NbMo₂Al in Ama2, no. 40, element: Al
functional: r2SCAN, initial state alone
mean initial-state estimate of the Al 2p3/2 binding energy: 70.82 eV
range of the initial-state estimates of Al 2p3/2 over the sites: 0.00 eV